According to r2SCAN+U, Ag11V12O36 in C2 has an E_hull (compound itself excluded from the hull) of 16 meV per atom and an electronic density of states at the Fermi level N(E_F) of 0.24 per eV per atom.
At the r2SCAN+rVV10 level, PbBi30TcSe40S8 in P1 shows an E_hull (compound itself excluded from the hull) of 100 meV per atom.
According to DFT (r2SCAN), Li4Mg24Zn8Hf3O40 in P1 has an E_hull (compound itself excluded from the hull) of 94 meV per atom.
At the DFT (r2SCAN) level, magnesium diarsenate in P2_1/c shows an E_hull (compound itself excluded from the hull) of -7 meV per atom.
According to DFT (r2SCAN), W4Ni6Pd5 in Immm (remark: with spin-orbit coupling) has an E_hull (compound itself excluded from the hull) of 63 meV per atom.
According to hybrid DFT (HSE06), Sr16AcBi8Sc7O48 in P-1 has an E_hull (compound itself excluded from the hull) of 18 meV per atom.
According to DFT (r2SCAN), La2Th2UO10 in R-3m has an E_hull (compound itself excluded from the hull) of 1 meV per atom.
According to r2SCAN+rVV10, LaBiO2S in I4mm (remark: with spin-orbit coupling) has an E_hull (compound itself excluded from the hull) of 88 meV per atom.